compound & space group & case & method & remark & result & measured \\
\hline
tetragonal PaSiSe & P4/nmm & - & DFT-r2SCAN & - & calculated density 8.66 g/cm3; energy above the lowest-energy combination of other phases 56 meV/atom; atomisation energy per atom 5.58 eV per atom; density of states at the Fermi energy 0.84 per eV per atom & - \\
SnS containing 10^18.4 K atoms/cm³, grown at 370 °C and anion richness 1 (0 = anion-poor, 1 = anion-rich) & - & - & our DFT code (r²SCAN) & an upper limit & decimal logarithm of the compensation charge density in cm⁻³ 12 & - \\
SnB2O5 & C2 & neutral O vacancy, O-rich & DFT-r2SCAN & - & formation enthalpy 3.7 eV & - \\
TaC electrode on the HfO2/SiO2 bilayer (1.2 nm/0.4 nm) with 3 C at the O plane and 1 Ta at the cap plane & - & - & PBEsol interface lineup with HSE06 oxide band edges & - & metal gate EWF 4.43 eV & - \\
TiGeO3 & R-3 & - & rev-vdW-DF2 & - & calculated density 3.93 g/cm3; energy above the lowest-energy combination of other phases 42 meV/atom & - \\
NpAl2Si & P4/mmm & - & DFT-r2SCAN & - & magnetic moment per atom 0.0 μB per atom & - \\
Ge:Ga ([Ga] = 10^20.15 cm⁻³) grown at 600 °C & - & - & our DFT code (r²SCAN) & - & log10 of the p-type carrier density in 1/cm³ 20.15; acceptor ionization energy 0.00847 eV; solid solubility as log10(atoms/cm³) 20.75; dopant supersaturation -0.419 eV & - \\
tetragonal SnPbF4 & - & - & DFT-r2SCAN & - & calculated direct gap E_g^dir 3.90 eV & SnPbF4 (fluorite, Fm-3m): band gap 3.5 eV (quenched to room temperature) \\
HO–Si–CH2–Si–Cl dimers at −1% strain & - & - & DFT-PBE & - & strain and steric energy penalty 0.57 eV per dimer; ionization energy (IE) 4.81 eV & - \\
antimony in silicon (001) under chlorine at Δμ = −0.43 eV & - & - & VASP (PBE) & - & surface energy γ 0.785 J m⁻²; clearing chemical potential -0.867 eV; mean value of the surface stress 0.145 N/m; distance to the nearest phase boundary 0.44 eV & - \\
hexagonal Be2Pt3La & P6/mmm & - & DFT-r2SCAN & - & magnetic moment per atom 0.0 μB per atom & - \\
10^19.75 cm⁻³ Al-doped Ge after growth at 900 °C in 10^−1.5 bar of hydrogen followed by an anneal at 725 °C & - & - & our DFT code (r²SCAN) & - & log10 of the p-type carrier density in 1/cm³ 19.75; solid solubility as log10(atoms/cm³) 20.84; dopant supersaturation -0.701 eV & - \\